Calculated properties

| Crystal | Symmetry | Case | Theory | Work function [eV] |
|---|---|---|---|---|
| LaAg2Zn | R-3m | (11-20)-oriented surface, 9.1 Å slab | DFT-HSE06 | 3.6 |